Calculated properties

We ran PBEsol ΔSCF on r²SCAN+rVV10 geometries on a Ti atom (in C6H16N2Ti; bonded to 2 N, and to 2 O of the surface) of the adsorbed product of the step O-H* + O-Ti(NEtMe)3* → (O)2Ti(NEtMe)2* + HNEtMe (earlier: Ti(NEtMe)4 binds at O-H and loses NEtMe as HNEtMe) on hydroxylated (001) face of anatase-phase TiO2 bearing 4.7 terminal OH groups per square nanometer (adsorbate coverage of 0.78 per nm²) (remark: not checked against measurements; the real surface's full reconstruction is left out; the product may have lower forms; less sure for a transition metal in a compound) and found that its core-level Ti 2p3/2 binding-energy shift (relative to Ti bonded to 4 N in gaseous Ti(NEtMe)4) is 1.31 eV.